Simulation summary

| Formula | System | Functional | Remark | Barrier height from the adsorbed reactant to the transition state [eV] |
|---|---|---|---|---|
| the reaction Rh(acac)(cod)* → Rh(cyclo[CCH2CH2CHCHCH2CH2CH])(acac)* + H* on Rh(211) precovered with 11.2 H per nm² | 1.78 nm² cell, acac: acetylacetonate, cod: 1,5-cyclooctadiene | RPBE//rev-vdW-DF2 | the reactant is unbound in this method, so this means little; the top lies below the separated reactants or products | -0.25 |
| the reaction N2O* → NO* + N* on Mo(110) precovered with 2.7 CH2CHCH2 per nm² | 1.12 nm² cell | r2SCAN+rVV10//rev-vdW-DF2 | the same calculation in rev-vdW-DF2 missed its lab check on clean surfaces' barriers; an adsorbed state may be short-lived; it may split as it lands | 0.61 |